Calculated properties

RuCo3 in P-3m1, (10-10) surface, 8.9 Å film by DFT (r2SCAN) → mean nearest-neighbour distance 2.440 angstrom, film thickness (nucleus to nucleus) 7.659 angstrom, minimum atomic pair distance r$_{min}$ 2.384 angstrom
(001)-oriented Au8 Rh1 surface in I4/mmm, 6.1 Å thick by DFT (r2SCAN) → mean nearest-neighbour distance 2.828 angstrom, film thickness (nucleus to nucleus) 4.194 angstrom, minimum atomic pair distance r$_{min}$ 2.813 angstrom
(110)-oriented N1 W1 surface in Pm$\bar{3}$m, 9.6 Å thick by DFT (r2SCAN) → mean nearest-neighbour distance 1.936 angstrom, film thickness (nucleus to nucleus) 8.313 angstrom, minimum atomic pair distance r$_{min}$ 1.872 angstrom
(110)-oriented Mo3 Ta2 surface in P4/mmm, 6.7 Å thick by DFT (r2SCAN) → mean nearest-neighbour distance 2.712 angstrom, film thickness (nucleus to nucleus) 4.539 angstrom, minimum atomic pair distance r$_{min}$ 2.622 angstrom
LiCl, (110) film, about 12 Å thick, with Na for the outermost Li by DFT (PBEsol) → mean nearest-neighbour distance 2.339 angstrom, distance between the outermost atomic planes 10.82 angstrom, first-neighbor distance from a substitutional site to the film's host atoms 2.473 angstrom
Sc3IrGa5 in P-62m, (10-10) surface, 22.8 Å film by DFT (r2SCAN) → mean nearest-neighbour distance 2.622 angstrom, film thickness (nucleus to nucleus) 21.71 angstrom, minimum atomic pair distance r$_{min}$ 2.545 angstrom
Ta2Mn in I4/mmm, (001) surface, 9.7 Å film by DFT (r2SCAN) → mean nearest-neighbour distance 2.619 angstrom, film thickness (nucleus to nucleus) 7.767 angstrom, minimum atomic pair distance r$_{min}$ 2.593 angstrom
(101)-oriented Ca1 Ni4 Si2 surface in I4/mcm, 5.1 Å thick by DFT (r2SCAN) (remark: doubtful: the cells may differ in a second way, such as a distortion that only some of them made, so their differences needn't come from the stated change) → mean nearest-neighbour distance 2.360 angstrom, film thickness (nucleus to nucleus) 4.476 angstrom, minimum atomic pair distance r$_{min}$ 2.275 angstrom